Computed values

crystal	system	theory	remark	result
H-covered GaP(001)-2×2	reaction In(CH3)3(g) + H* → In(CH3)2* + CH4(g) (exchange with a surface group; the molecule's C atom bonds to the surface group's H atom, and the rest of the molecule stays on the surface) at a surface P atom, one H on each dimer, 1.18 nm² cell	transition-state theory on HSE06-D3(BJ)//r²SCAN+rVV10	not checked against measurements	decadic logarithm of the rate per available site in 1/s, from the gas phase over the barrier, at 1 Torr and 400 °C 1.8; decadic logarithm of the rate per available site in 1/s, from the gas phase over the barrier, at 1 Torr and 550 °C 1.5; decadic logarithm of the rate per available site in 1/s, from the gas phase over the barrier, at 1 Torr and 700 °C 1.4; log10 k (s⁻¹) for barrier crossing from the adsorbed state, 400 °C 6.3; log10 k (s⁻¹) for barrier crossing from the adsorbed state, 550 °C 7.4; log10 k (s⁻¹) for barrier crossing from the adsorbed state, 700 °C 8.2
bare W(110)	reaction Hf(NMe2)4 → C8H23HfN4* + H* (by C-H scission; Hf(NMe2)4 = tetrakis(dimethylamido)hafnium) at a full inhibitor layer of hexanethiol (bound by HexSH → C6H13S* + ½ H2; 6.1 per nm²), 1.48 nm² cell	optB88-vdW//r²SCAN+rVV10	not checked against measurements; from a constrained structure, not a true saddle; the inhibitors move aside, over an unknown barrier	ΔE‡ relative to the separated reactants 10.68 eV; E_a from the adsorbed state 11.25 eV; E_TS(inhibited) − E_TS(uninhibited), each at its best site 13.60 eV
an isolated pair of neutral Cd and I atoms	lowest electronic state found	scalar-relativistic r²SCAN	-	energy of the next electron configuration found above the lowest at 0.6 Å separation 0.98 eV; energy of the next electron configuration found above the lowest at 0.7 Å separation 0.15 eV; energy of the next electron configuration found above the lowest at 0.8 Å separation 0.02 eV; energy of the next electron configuration found above the lowest at 0.9 Å separation 0.86 eV
elementary step Si3H8* → SiH3SiH2* + SiH3* over silicon-terminated ZrSi2(021) indexed with c < a < b	-	RPBE//rev-vdW-DF2	a pose with a barely broken bond is lower; the saddle is mainly another motion than the bond's breaking; the reactant is unbound in this method, so this means little	activation energy from the adsorbed reactant 0.23 eV